{"formula": "CH3CHOH adsorbed on Pt(111)", "xc": "rev-vdW-DF2", "shortest bond from adsorbate C to surface Pt [Å]": 2.13, "C-H bond length within the adsorbate [Å]": 1.10, "C-C bond length within the adsorbate [Å]": 1.50, "C-O bond length within the adsorbate [Å]": 1.38, "O-H bond length within the adsorbate [Å]": 0.98}